DFT results

We ran r2SCAN+rVV10 on BaSr₂In₂Sb₄ (C2/m, #12) and found that its mean atoms-in-molecules (AIM) basin volume for Ba is 28.1 Å³, its mean atoms-in-molecules (AIM) basin volume for Sr is 22.3 Å³, its mean atoms-in-molecules (AIM) basin volume for In is 26.8 Å³ and its mean atoms-in-molecules (AIM) basin volume for Sb is 45.4 Å³.

We ran r2SCAN meta-GGA on Ba₂Au₇Al₁₂ (P6̄, #174) and found that its closest Au–Al contact distance is 2.56 Å, its closest Ba–Au contact distance is 3.40 Å and its closest Ba–Al contact distance is 3.41 Å.

When LuSnSbO6 (P312) is calculated with r2SCAN meta-GGA, the theoretical spin-orbit-corrected direct band-gap energy is 3.64 eV.

When Ta₆NbIr (Cmmm, #65) is calculated with r2SCAN meta-GGA, the CIE 1976 lightness is 82, the a* coordinate in CIELAB color space is 0.00, the CIE 1976 b* coordinate is 3 and the CIELAB chroma C* is 3.